First-principles data

- gaseous Nb(O)Et3⁺, doublet, rearranged, cation of: triethyloxoniobium: ωB97X-D3(BJ) Nb Hirshfeld charge 0.82 e, O Hirshfeld charge -0.33 e, spin population (Hirshfeld) of the niobium atom 0.14, spin population (Hirshfeld) of the oxygen atom 0.00
- gaseous NbCl4(NEtMe)⁻, doublet, anion of: tetrachloro(ethylmethylamido)niobium: ωB97X-D3(BJ) Nb Hirshfeld charge 0.61 e, least positive Hirshfeld charge at a single Cl center -0.36 e, most positive Hirshfeld charge on a single Cl atom -0.33 e, Hirshfeld group charge of the methylethylamido (NMeEt) ligand -0.24 e, spin population (Hirshfeld) of the niobium atom 0.82, lowest Hirshfeld spin population on a single Cl atom 0.01